Simulation summary

gaseous Si2H5(NiPr2)⁻ (doublet, anion of: (diisopropylamino)disilane) was studied in ωB97X-D3(BJ) (remark: the ion is at best metastable), where its Hirshfeld spin population of the SiH3 fragment equals 0.50.